DFT results

crystal; space group; method; result
La₅AgSe₈; I4̄, #82; r2SCAN+rVV10; "hole effective mass in the ab plane 0.93 m₀; hole effective mass along the c axis 27 m₀"
Na₃GeTe₃; P2₁/c, #14; r2SCAN+rVV10; "hole effective mass at 3 degrees from the direction perpendicular to the bc plane 1.1 m₀; b-axis hole effective mass 1.5 m₀; hole mass 3° off the c-axis 7.8 m₀"
Ca₂FeCrO₅; Pnma, #62; r2SCAN+U; "a-axis hole mass m_h,a 2.2 m₀; hole effective mass along the c axis 2.3 m₀"
CaTi₄(AsO₄)₆; R3̄, #148; r²SCAN; "hole effective mass in the ab plane 31 m₀; hole effective mass along the c axis 15 m₀"
Sr2FeAl3O8; P21; r2SCAN+U; "hole effective mass at 15° from the a axis 21 m₀; hole effective mass at 15° from the normal to the ab plane 28 m₀"
KMn₆(P₃O₁₀)(P₂O₇)₂; P2₁/m, #11; r2SCAN+U; hole effective mass at 13° from the normal to the ab plane 17 m₀
TiP₄O₁₂; Pbcn, #60; r²SCAN; hole effective mass along the c axis 44 m₀
ordered Cd₁.₅Zn₁.₅B₂O₆; R3, #146; r²SCAN; "hole effective mass in the ab plane 1.8 m₀; hole effective mass along the c axis 6.7 m₀"
RbIrSe₂; P3̄m1, #164; r2SCAN+rVV10; "hole effective mass in the ab plane 0.83 m₀; hole effective mass along the c axis 1.5 m₀"
TlZnMoF₆; Imma, #74; r2SCAN+U; "hole effective mass along the c axis 26 m₀; b-axis hole effective mass 39 m₀; a-axis hole mass m_h,a 48 m₀"
ordered Cs₀.₇₅K₀.₂₅Se; Immm, #71; r2SCAN+rVV10; "b-axis hole effective mass 1.8 m₀; hole effective mass along the c axis 3.1 m₀; a-axis hole mass m_h,a 5.2 m₀"
Rb₂Mg₃F₈; C2/m, #12; r²SCAN; "b-axis hole effective mass 11 m₀; hole effective mass at 9° from the a axis 26 m₀; hole effective mass at 9° from the normal to the ab plane 44 m₀"
BaEu(OH)₂Cl₂; P3m1, #156; r²SCAN; hole effective mass in the ab plane 34 m₀
CoMnCr2O6; R3; r2SCAN+U; "hole effective mass in the ab plane 4.4 m₀; hole effective mass along the c axis 11 m₀"
Sr₂P₇Br; P2₁/m, #11; r²SCAN; "b-axis hole effective mass 0.23 m₀; a-axis hole mass m_h,a 10 m₀; m_h* (⊥ ab plane) 17 m₀"
Na₂BaTiO₄; I4̄2m, #121; r²SCAN; "hole effective mass in the ab plane 5.0 m₀; hole effective mass along the c axis 3.5 m₀"
Nd₃CuSnSe₇; P6₃, #173; r2SCAN+rVV10; "hole effective mass in the ab plane 0.70 m₀; hole effective mass along the c axis 3.5 m₀"
ordered Sr₀.₇₅Ca₀.₂₅Se; Cmmm, #65; r2SCAN+rVV10; "hole effective mass along the c axis 0.79 m₀; b-axis hole effective mass 0.81 m₀; a-axis hole mass m_h,a 0.81 m₀"
KUBS₄; P2₁/m, #11; r²SCAN; "b-axis hole effective mass 3.1 m₀; hole mass along an axis tilted 13° from [101] 34 m₀"
SiH₂Br₂; Fdd2, #43; r2SCAN+rVV10; "hole effective mass along the c axis 2.1 m₀; b-axis hole effective mass 3.4 m₀; a-axis hole mass m_h,a 3.7 m₀"
KGaOS; Pmc2₁, #26; r²SCAN; "hole effective mass along the c axis 0.93 m₀; a-axis hole mass m_h,a 1.8 m₀; b-axis hole effective mass 3.0 m₀"
Cs₂USb₂S₆; C2/m, #12; r2SCAN+rVV10; "b-axis hole effective mass 1.1 m₀; hole effective mass along the c axis 1.2 m₀; m_h* (⊥ bc plane) 18 m₀"
RbAuBr2Cl2; C2/c; r2SCAN+rVV10; "b-axis hole effective mass 0.89 m₀; hole effective mass along the c axis 2.6 m₀; m_h* (⊥ bc plane) 30 m₀"
CaC₂ (calcium carbide); Immm, #71; r²SCAN; "b-axis hole effective mass 0.55 m₀; a-axis hole mass m_h,a 2.1 m₀; hole effective mass along the c axis 3.5 m₀"
CdC₂O₂N₂H₆I₂; P1̄, #2; r2SCAN+rVV10; a-axis hole mass m_h,a 0.31 m₀
CsRu(SO₄)₂; R3̄, #148; r²SCAN; hole effective mass in the ab plane 9.3 m₀
C₂₀H₃₁N₈O₁₁V₃Zn₂; P1, #1; r2SCAN+rVV10; "hole mass along an axis tilted 10° from [101̄] 4.7 m₀; effective mass of holes in the [101] direction 23 m₀"
Ruddlesden–Popper Li₂SrNb₂O₇; I4/mmm, #139; r²SCAN; "hole effective mass in the ab plane 2.3 m₀; hole effective mass along the c axis 6.5 m₀"
KLaS₄; P4/nbm, #125; r2SCAN+rVV10; "hole effective mass in the ab plane 0.45 m₀; hole effective mass along the c axis 32 m₀"
C₆H₁₄S₂Te; P1̄, #2; r2SCAN+rVV10; "hole effective mass at 18° from the a axis 5.1 m₀; hole mass along an axis tilted 15° from [101̄] 7.3 m₀; m_h* (5° from b*) 44 m₀"
La₂GaN₃; C2/c, #15; r²SCAN; "hole effective mass at 31° from the normal to the ab plane 0.58 m₀; b-axis hole effective mass 1.9 m₀; hole effective mass at 31° from the a axis 3.1 m₀"
Fe₂(TeO₃)Cl₂; P2₁/m, #11; r2SCAN+U+rVV10; "effective mass of holes in the [101] direction 3.8 m₀; hole effective mass at 20° from the a axis 15 m₀; b-axis hole effective mass 41 m₀"